{"formula": "amorphous hydrogenated silicon-rich nitride (SiN:H) with 13 atomic percent hydrogen (simulation cell Si52N56H16)", "case": "reaction Si-Si + HF → Si-F + H-Si of one molecule with one Si-Si bond, cleaving one typical 2.33 Å bond, attacked Si center with 3 N and 1 Si ligands, leaving Si with 2 N and 2 Si, angles to the bond at the leaving atom 102°, 111° and 134°", "xc": "transition-state theory on r2SCAN+rVV10", "remark": "not checked against measurements; the glass is a bond-switching model; other bonds change too; may be several orders of magnitude too high; no tunnelling or back reaction", "log₁₀ k (k in s⁻¹, from the reactant complex, 25 °C)": -15.6, "log10 of the number of reactions per bond per second at 25 °C when equilibrated with the gas at 1 bar": -15.7}
{"formula": "reaction IrF6(g) + 3 H2O(g) → Ir(s) + 3/2 O2(g) + 6 HF(g)", "xc": "r2SCAN+rVV10//rev-vdW-DF2", "remark": "this method missed its lab check, putting depositions too far uphill", "electronic reaction energy ΔEr [eV]": 1.55, "reaction free energy ΔG(T = 200 °C, pi = 1 bar for each gas) [eV]": -0.97, "reaction free energy ΔG(T = 300 °C, pi = 1 bar for each gas) [eV]": -1.45, "reaction free energy ΔG(T = 400 °C, pi = 1 bar for each gas) [eV]": -1.93}
{"formula": "low-density non-crystalline InGaZnO4 (mass density 5.24 g/cm³)", "case": "Ga atom (bonded to 4 O; 3.27 Å from the defect) at interstitial H (charge +1; as a hydroxyl; nearest metals Ga at 2.3 Å, Zn at 2.6 Å, Zn at 2.8 Å, Ga at 3.3 Å and In at 3.5 Å)", "xc": "HSE06 on r2SCAN geometries", "remark": "such values missed their lab check; a learned potential made the glass", "⁷¹Ga quadrupole coupling C_Q (eQV_zz/h) [MHz]": 14.7}
{"formula": "surface-bound MoH on (001)-oriented, Mo/N-terminated beta-phase Mo2N", "xc": "rev-vdW-DF2", "remark": "this method missed its lab check", "formation energy with respect to solid Mo and gas-phase H2 [eV]": 1.39}
{"formula": "pristine β-Ga2O3(010)", "case": "C atom (in C2H3O2; bonded to 2 O and C) of reacted acetic acid (split into C2H3O2 (on Ga) and H (on O)), θ = 0.73 nm⁻²", "xc": "r2SCAN ΔSCF on r2SCAN+rVV10 geometries", "remark": "its lab check passed, but had no case like this; the surface is metastable, as it has a lower form; other products may be lower; less sure, as electrons probably drifted into a level that the hole pulls down", "C 1s core-electron binding energy (CEBE) from the adsorbate-free substrate's vacuum level on a scale anchored to one measured line [eV]": 295.10}
{"formula": "a-SiO2 with a surface OH coverage of 4.1 per nm²", "case": "reaction O-H* + HfCp(NMe2)3 → O-Hf(NMe2)3* + CpH (HfCp(NMe2)3 = (cyclopentadienyl)tris(dimethylamido)hafnium), surface cell area 1.45 nm², p = 10 Pa", "xc": "transition-state theory on ωB97M-V//r2SCAN+rVV10", "remark": "r2SCAN+rVV10 missed its lab check on sticking probabilities; a lower path may exist; one patch of a glass that a learned potential made; the slab has a lower form; with estimated vibrations", "log10 of the first-order rate constant for reaction of the adsorbed species, in s⁻¹, at 250 °C": -2.1}
{"formula": "Si on an outer site of N in free-standing monolayer WSi2N4", "xc": "rev-vdW-DF2", "thermodynamically stable charge state with the Fermi level at mid-gap [e]": -1}
{"formula": "hydroxylated w-ZnO(0001) with a bridging OH coverage of 5.6 nm⁻²", "case": "surface Zn atom (bonded to 4 O; 1.2 Å below the adsorbate-free surface's top heavy atom; one of 2 alike) beside the adsorbed product of the step OH* + aniline → NHPh* + H2O, θ = 0.92 nm⁻²", "xc": "r2SCAN ΔSCF on r2SCAN+rVV10 geometries", "remark": "the slab has an unscreened polarization field; the slab's own field lowers the top's lines by roughly 0.2 eV against the substrate's; the product may have lower forms", "Zn 2p3/2 CLS relative to the substrate component [eV]": 0.30, "initial-state part of BE(Zn 2p3/2) − BE(substrate Zn 2p3/2) [eV]": 0.17}
{"formula": "the reaction Mo(PhEt)2* + O* → Mo(cyclo[C(CHCH3)CHCHCHCHCH])(PhEt)* + OH* on Mo(111)", "case": "PhEt: ethylbenzene", "xc": "harmonic transition-state theory on RPBE//rev-vdW-DF2", "remark": "a lower minimum lies just before the saddle", "log10 of the site-normalized forward rate constant in s⁻¹ at unit coverages, 200 °C": 5.9, "log10 of the site-normalized forward rate constant in s⁻¹ at unit coverages, 300 °C": 6.9, "log10 of the site-normalized forward rate constant in s⁻¹ at unit coverages, 400 °C": 7.6}
{"formula": "a parallel bilayer of WSe2 sliding from AbA BcB to AbA CaC stacking", "case": "under a vertical pressure of 8 GPa, sites lettered from the bottom, anions in capitals", "xc": "LDA", "remark": "the same calculation in r2SCAN+rVV10 missed its lab check", "domain wall width w_shear (FK model) [nm]": 1.96}
{"formula": "Hf0.5Zr0.5O2 with the monoclinic P21/c structure, Mg acceptors on 3.12% of the cation sublattice, O-site vacancies (1.56%) providing charge compensation", "case": "film constrained in plane to the (001) net of the polar phase, biaxially strained by 0%, own lowest-energy orientation, alloy modeled by one Zr16Hf15MgO63 SQS", "xc": "PBEsol", "remark": "not checked against measurements", "min(apc, bpc, cpc) [Å]": 5.033, "second-longest pseudocubic lattice parameter [Å]": 5.234, "longest pseudocubic lattice parameter [Å]": 5.277}
{"formula": "clean RuAl(110) slab", "case": "Cl atom (in Cl2MoO2; bonded to Mo, and to Ru of the surface) of reacted MoO2Cl2 (split into Cl2MoO (on Al and Ru) and O (on Al and Ru)), θ = 1.00 nm⁻²", "xc": "PBEsol ΔSCF on r2SCAN+rVV10 geometries", "remark": "not checked against measurements; other products may be lower", "Cl 2p3/2 binding energy plus the adsorbate-free surface's work function minus the 2p3/2 binding energy of Cl bonded to Mo in gaseous MoO2Cl2 [eV]": -2.89}
{"formula": "hydrolysis of the Si–N bond in the silicon nitride cluster model Si(NH2)2F-NHSiH3 by water in aqueous solution", "case": "in neat water with 6 additional explicit waters, associative route", "xc": "ωB97M-V/SMD//B3LYP-D4", "remark": "this method missed its lab check", "ΔG(INT4) vs. separated reactants (adduct, 25 °C) [kJ mol⁻¹]": 21.0, "Gibbs free energy of the fifth intermediate (adduct) relative to the separated reactants at 25 °C [kJ mol⁻¹]": 5.7, "Gibbs free energy of TS6 (Si-N bond cleavage) relative to the separated reactants at 25 °C [kJ mol⁻¹]": 13.0, "Gibbs free energy of the product complex relative to the separated reactants at 25 °C [kJ mol⁻¹]": -48.2}
{"formula": "reaction Ru(EtCp)2* → Ru(cyclo[C(CHCH3)CHCHCHCH])(EtCp)* + H* on Ru(0001) precovered with 5.0 O per nm²", "case": "simulation cell of 1.59 nm² in the surface plane", "xc": "rev-vdW-DF2", "remark": "this method missed its lab check on clean surfaces' barriers; the barrier may be too high, as the path starts above the reactants' lowest state", "activation energy from the adsorbed reactant [eV]": 0.67, "change in transition-state energy from the clean surface, with both energies relative to the gas [eV]": 0.28}
{"formula": "gas-phase dissociation BH2(SiMe3) → BH(SiMe3) + H", "xc": "ωB97M-V//ωB97X-D3(BJ)", "remark": "not checked against measurements", "bond dissociation energy at 0 K [eV]": 4.30}
{"formula": "amorphous In-Ga-Zn-O (In:Ga:Zn = 1:3:2)", "case": "Ga atom (bonded to 5 O; to 6 O without the defect; 2.22 Å from the defect) at an O vacancy holding one H (charge -1; as H on metal; the missing O was bonded to 2 Ga and 1 Zn; nearest metals Zn at 1.2 Å, Ga at 1.8 Å, Ga at 2.2 Å, Zn at 3.1 Å and Zn at 3.6 Å)", "xc": "HSE06 on r2SCAN geometries", "remark": "such values missed their lab check; a learned potential made the glass; metals trap two of the electrons, and in HSE06 such forms are almost never as stable as charge +1; includes a lasting rearrangement of the glass", "⁷¹Ga quadrupole coupling C_Q (eQV_zz/h) [MHz]": -11.5}